DFT results

According to HSE06 on r2SCAN geometries, an O atom (bonded to 2 Ga and 2 Zn; 3.33 Å from the defect) at an O vacancy holding one H (charge -1; as H on metal; the missing O was bonded to 1 In and 2 Ga; nearest metals Ga at 1.6 Å, In at 1.6 Å, Ga at 2.2 Å, In at 3.1 Å and Ga at 3.6 Å) in non-crystalline InGaZnO$_{4}$ formed by cooling at 3 kelvin per picosecond (remark: such values missed their lab check; a learned potential made the glass; metals trap two of the electrons, and in HSE06 such forms are almost never as stable as charge +1) has a ¹⁷O quadrupolar coupling constant C_Q of -1.96 MHz.